hydroxylated α-cristobalite SiO₂(101) (single silanols, 4.9 OH/nm²), band of the O-H stretch of OH bonded to Hf and Si (one mode per cell) at the reacting site after the step O-H* + Hf(NEt2)4 → O-Hf(NEt2)3* + HNEt2, 1.6 nm² cell
functional: r²SCAN+rVV10
remark: such values missed their lab check in r2SCAN+rVV10; the product may have lower forms
harmonic wavenumber: 3689 cm-1
anharmonic wavenumber (Morse estimate): 3491 cm-1
harmonic wavenumber with D in place of H: 2686 cm-1